First-principles data

Within r²SCAN+rVV10, the band of the bend of SiH bonded to three Si (the higher in wavenumber of 2 such; one mode per cell) beside the reacting site before the step SiH3CH3(g) → SiH2CH3* + H* (at two bonded surface atoms (bare Si and bare Si)) on otherwise hydrogen-covered silicon (110) face (in-plane cell area of 1.3 nm²) (remark: not checked against measurements) is found to have an infrared intensity (per cell, field normal to the surface) of 0.3 km/mol. Within PBE0-D3(BJ)/SMD//B3LYP-D4 with 12 explicit outer waters, the reaction [Au(NO3)(H2O)3]²⁺ + NO3⁻ ⇌ [Au(NO3)2(H2O)2]⁺ + H2O in aqueous solution (ligand, in any protonation state: nitrate) (remark: the same calculation in ωB97M-V/SMD missed its lab check; the method's mean absolute error on like measurements is 3.3 log units) is found to have a log10 of the binding constant at 25 °C of -0.2. Within HSE06 ΔSCF on r²SCAN+rVV10 geometries, a Cl atom (bonded to Si of the surface; one of 2 alike) of reacted SiCl4 (split into Cl2Si (on N) and 2 × Cl (on Si)) on bare β-Si3N4(10-10) (coverage 0.76 per nm²) (remark: its lab check passed, but had no case like this; other products may be lower) is found to have a core-level Cl 2p3/2 binding energy (from the vacuum level of the adsorbate-free surface, calibrated to one measured line) of 205.26 eV. Within HSE06, the Ge_Mg defect in MgO (charge +1, spin 1/2, about Oh symmetry, nucleus: O with 1 Ge at 2.08 Å and 5 Mg at 2.13 to 2.15 Å, 2.08 Å from the atom with the most spin, mean of 6 alike) (remark: this charge is never the stable one) is found to have a net p spin on the atom (in its PAW sphere) of 0.072 electrons. Within r²SCAN on PBEsol geometries, oxygen atoms inserted at random interstitial positions in ZrSi2 (Cmcm) (concentration of 5.9 per 100 host sites) is found to have a density of states at the Fermi level of 0.23 states/(eV atom). A freestanding 1.84 nm (11-20) film of Co (P6_3/mmc) (15-layer slab) was studied in RPBE on rescaled PBEsol geometries (remark: a lower magnetic state may have been missed), where its density of states at the Fermi level equals 0.866 states/(eV atom). Si on Hf's site near the interface of monoclinic HfO2(001) on amorphous SiO2 (in monoclinic HfO2, 5.8 Å from interface 1, at a 7-O coordinated site) was studied in HSE06 (remark: one site in one model; includes a wider rearrangement of the stack; involves a charge at which the stack's own anions bond to each other; this method missed its lab check; includes rebonding), where its mass-weighted displacement ΔQ between the charge states (+2/0) equals 11.4 amu^½ Å. An In atom (bonded to 5 O at 2.05 to 2.50 Å) in non-crystalline In–Ga–Zn oxide with [In]:[Ga]:[Zn] = 4:1:1 (quenched sample no. 6, free of defects) was studied in HSE06 on r²SCAN geometries (remark: such values missed their lab check, which had only other elements; a learned potential made the glass), where its quadrupole coupling C_Q of ¹¹⁵In equals -324 MHz.